crystal, symmetry, system, functional, calculated lowest direct band-gap energy E_dir [eV]
CuMgTlS2, P2/c, at 1.5 GPa, HSE06, 2.641